Sc$_{8}$O$_{7}$ (Fm-3m) was studied in r2SCAN, where its modulus of rigidity equals 85 GPa and its modulus of elasticity in tension equals 218 GPa. Within r2SCAN+U, AlCr(BO$_{3}$)$_{2}$ (R-3) (remark: the magnetic order is undecided) is found to have a highest magnetic moment on any atom of 2.49 μB, a spontaneous magnetization of 0.42 T and a lowest energy among non-FM spin configurations, referenced to FM of 0.0 meV per magnetic atom. Ag$_{4}$Cd$_{4}$Ga$_{3}$AlTe$_{6}$Se$_{6}$ (P1) was studied in r2SCAN, where its volume per atom equals 29.0 Å^3/atom. InSe (Pnnm) (temperature: 600, bands: hse06, carriers: electrons, doping: 19) was studied in r2SCAN's bands fitted to HSE06's (with spin-orbit coupling), where its HSE06+SOC band gap of the bands used equals 1.17 eV. stannite-type SnHgCu₂Te₄ (temperature: 300, bands: hse06, doping: 20) was studied in Boltzmann transport with scattering in proportion to the density of states (r2SCAN's bands fitted to HSE06's, with spin-orbit coupling), where its Seebeck coefficient at room temperature and an electron concentration of 10²⁰ cm⁻³ with a scattering rate proportional to the density of states equals -13 μV K⁻¹ and its S (p = 10²⁰ cm⁻³, T = 300 K, τ⁻¹ ∝ DOS) equals 46 μV K⁻¹. Ti$_{2}$Nb$_{3}$Co$_{4}$CuGe$_{5}$ (R3m) (temperature: 300) was studied in r2SCAN, where its maximum directional lattice thermal conductivity at room temperature from the Boltzmann transport equation with r2SCAN equals 19.88 W/m-K, its κ$_{L}$ (avg., isotopically pure, 300 K, r2SCAN-BTE) equals 19.13 W/m-K, its 4-phonon to total scattering rate ratio for heat-carrying modes (phonon BTE, r2SCAN, 300 K) equals 3.3 %, its thermal-conductivity-weighted median phonon mean free path at room temperature from r2SCAN BTE calculations equals 54.0 nm, its BTE-calculated LTC along the a axis at room temperature using r2SCAN equals 19.88 W/m-K and its b-axis lattice thermal conductivity at room temperature from the Boltzmann transport equation with r2SCAN equals 19.88 W/m-K. K$_{2}$TeSe$_{2}$ (Cmc2$_{1}$) was studied in r2SCAN+rVV10, where its volume per atom equals 31.3 Å^3/atom. Within r2SCAN+rVV10, KNaLi$_{2}$Mg$_{2}$Si$_{2}$S$_{8}$ (P-4) (temperature: 300) is found to have a maximum directional lattice thermal conductivity at room temperature from the Boltzmann transport equation with r2SCAN of 1.56 W/m-K, a κ$_{L}$ (avg., isotopically pure, 300 K, r2SCAN-BTE) of 1.33 W/m-K, a 4-phonon to total scattering rate ratio for heat-carrying modes (phonon BTE, r2SCAN, 300 K) of 31.0 %, a thermal-conductivity-weighted median phonon mean free path at room temperature from r2SCAN BTE calculations of 2.9 nm, a BTE-calculated LTC along the a axis at room temperature using r2SCAN of 1.56 W/m-K and a b-axis lattice thermal conductivity at room temperature from the Boltzmann transport equation with r2SCAN of 1.56 W/m-K. Within r2SCAN+rVV10, Cd$_{2}$ZnBeS$_{4}$ (I-4) is found to have a calculated density of 4.36 g cm⁻³, a formation energy ΔE$_{cp}$ relative to the most competing phases of 20 meV per atom and a cohesive energy (E$_{coh}$) of 3.49 eV/atom. Within r2SCAN's bands fitted to HSE06's (with spin-orbit coupling), CuHg$_{2}$AlTe$_{4}$ (Pmn2$_{1}$) is found to have a HSE06+SOC band gap of the bands used of 0.80 eV. Measurements on CrO3 (Ama2) find a density of 2.8 g/cm³. Measurements on CrO3 (rhombic, Ama2) find a cohesive energy of 4.4911 eV per atom (0 K). Within r2SCAN+rVV10, CrO3 (Pnma) is found to have a calculated density of 3.27 g cm⁻³ and a cohesive energy (E$_{coh}$) of 4.69 eV/atom. Pd$_{3}$Au$_{4}$ (C2/m) was studied in r2SCAN, where its K$_{0}$ equals 168 GPa. Cu$_{9}$Zn$_{7}$Ga$_{2}$ (P-31m) was studied in r2SCAN, where its modulus of rigidity equals 42 GPa and its modulus of elasticity in tension equals 115 GPa. CdTe$_{3}$ (C2/c) was studied in r2SCAN+rVV10, where its formation energy from the elements equals -0.19 eV/atom. Within Boltzmann equation in PET-MAD, on a structure that the potential relaxed and DFT didn't, AlRhO3 (P63/mmc) (temperature: 300) is found to have a ratio of coherences' conductivity κ$_{C}$ to total lattice thermal conductivity at room temperature (Boltzmann equation, machine-learned force field) of 0.21 %, a four-phonon scattering rate normalized to the total rate for heat-carrying phonons at room temperature (BTE with MLP force constants) of 2.6 %, a MFP below which phonons contribute 50% of κ$_{lat}$ at room temperature (ML potential, BTE) of 85.1 nm, a κ$_{L}$ along a at room temperature (MLIP, BTE) of 99.76 W/m-K, a κ$_{L}$ along b at room temperature (BTE, MLIP) of 99.76 W/m-K and a phonon thermal conductivity along the c axis at room temperature from the BTE with an ML potential of 30.80 W/m-K. mercury(II) metavanadate (HgV$_{2}$O$_{6}$) (Pbcn) was studied in r2SCAN+U, where its K$_{0}$ equals 126 GPa. BeV$_{4}$Se$_{7}$S (R3m) was studied in HSE06, where its theoretical energy band gap equals 0.94 eV. chalcopyrite BeSnAs$_{2}$ was studied in AMSET without the carriers' screening of phonons (r2SCAN's bands fitted to HSE06's, with spin-orbit coupling), where its ratio of POP to total scattering rate for holes in the pristine crystal at T = 600 K equals 91 %, its ratio of the maximum p-type power factor along the best axis to the worst-axis power factor at the same carrier concentration (AMSET, 600 K) equals 1.1, its maximum p-type power factor along the best axis at 600 K from AMSET equals 36.0 μW/(cm K²), its AMSET-predicted p-type electrical conductivity at a carrier density of 10¹⁹ cm⁻³ and T = 600 K equals 145 S/cm and its μ$_{p}$ from AMSET at 600 K and 10¹⁹ holes/cm³ equals 91 cm2/V·s. Within HSE06, ScIn$_{3}$Ti$_{2}$Se$_{10}$ (C2/m) is found to have a theoretical energy band gap of 1.20 eV. Tl$_{3}$AsTe$_{3}$ (P2$_{1}$3) was studied in r2SCAN+rVV10, where its K$_{0}$ equals 22 GPa. KLiCdTe$_{2}$ (Pnma) (temperature: 300, mass of: Li, mass: 63.5) was studied in Boltzmann equation in PET-MAD, on a structure that the potential relaxed and DFT didn't, with Li's mass set to 63.5, where its orientationally averaged κ$_{ph}$ at room temperature from the BTE with a machine-learned force field and an artificial mass for one element equals 0.51 W/m-K, its lattice thermal conductivity along the most conductive direction at room temperature from the Boltzmann transport equation (machine-learned potential, atomic mass of one element changed) equals 0.67 W/m-K, its Boltzmann-transport lattice thermal conductivity κ$_{l}$ along the poorest-conducting direction at room temperature from a machine-learned force field after mass substitution on one element equals 0.39 W/m-K, its lattice thermal conductivity anisotropy ratio κ$_{max}$/κ$_{min}$ at room temperature (BTE, machine-learned potential, one element's mass changed) equals 1.71, its MLIP-BTE mean phonon thermal conductivity κ$_{ph}$ at room temperature with no isotopic disorder and the atomic mass of one element replaced equals 0.51 W/m-K and its average phonon linewidth-to-frequency ratio at room temperature from the Boltzmann transport equation using a machine-learned potential with the mass of one element altered equals 5.36 %. Zr$_{3}$AlC$_{3}$ (P6$_{3}$/mmc) was studied in r2SCAN, where its modulus of rigidity equals 119 GPa and its modulus of elasticity in tension equals 295 GPa. Within HSE06, ordered In$_{0.25}$Al$_{0.75}$N (Pmn2$_{1}$) is found to have a theoretical smallest direct band-gap energy E$_{g}$,dir of 3.98 eV, a theoretical band gap in the presence of spin-orbit coupling of 3.98 eV, a calculated density of 4.56 g cm⁻³ and a formation energy ΔE$_{cp}$ relative to the most competing phases of 41 meV per atom. Within PBE0, ScHf$_{2}$TaO$_{8}$ (Immm) is found to have a theoretical smallest direct band-gap energy E$_{g}$,dir of 6.02 eV, a theoretical band gap in the presence of spin-orbit coupling of 5.81 eV, a calculated density of 8.06 g cm⁻³ and a formation energy ΔE$_{cp}$ relative to the most competing phases of 36 meV per atom. KAu$_{3}$SnSi$_{2}$Te$_{6}$ (P312) (temperature: 300) was studied in Boltzmann equation in r2SCAN+rVV10, where its average lattice thermal conductivity at room temperature (r2SCAN+rVV10) equals 0.41 W/m-K, its lattice contribution to the thermal conductivity along the least conducting axis at room temperature, calculated by solving the BTE with the r²SCAN functional equals 0.29 W/m-K, its lattice thermal conductivity anisotropy ratio κ$_{max}$/κ$_{min}$ at room temperature (BTE, r2SCAN) equals 2.23, its ⟨Γ/ω⟩ (phonon BTE, r2SCAN, 300 K) equals 7.11 % and its r2SCAN BTE coherent share of κ$_{lat}$ at room temperature equals 30.83 %. The (112) surface plane of manganese monoboride (MnB) (I4$_{1}$/amd) was studied in r2SCAN, where its surface energy per unit area equals 2.44 J/m2. BaTeF (P4/nmm) was studied in r2SCAN, where its formation energy from the elements equals -2.67 eV/atom. Within r2SCAN, Hf6BC5 (C2/m) is found to have a volume per atom of 12.7 Å^3/atom. ZnBe$_{4}$(CN$_{2}$)$_{5}$ (C2) was studied in r2SCANh, where its volume per atom equals 10.0 Å^3/atom. alpha-Cu3V2O8 (P-1) was studied in r2SCAN+U with the gap of HSE06, with independent particles, where its Im(ñ) of the film at 193 nm equals 0.94 and its thin-film refractive index (n) at λ = 193 nm equals 2.37. zirconium pyrovanadate (ZrV$_{2}$O$_{7}$) (R-3) was studied in r2SCAN, where its formation energy from the elements equals -2.89 eV/atom. Lu$_{4}$Ir$_{7}$As$_{6}$ (Im-3m) was studied in r2SCAN, with independent particles, where its Im(ñ) of the film at 365 nm equals 2.27 and its thin-film refractive index (n) at λ = 365 nm equals 2.98.